First-principles data

harmonic transition-state theory on rev-vdW-DF2 predicts that Al(N(CH3)2)3(ads) + CuI(ads) → Al(N(CH3)2)3I(ads) + Cu(ads) on θ-CuAl2(101) with mixed Al/Cu termination (remark: this method missed its lab check on barriers; the path may rise further; only an estimate, as no saddle converged) has a 200 °C forward rate constant per site at unit coverages, log10(k/s⁻¹) of -1.5, a 300 °C forward rate constant per site at unit coverages, log10(k/s⁻¹) of 0.8, a 400 °C forward rate constant per site at unit coverages, log10(k/s⁻¹) of 2.3 and a log10 of the reverse rate constant in s⁻¹ at 300 °C, per site at unit coverages of 5.4.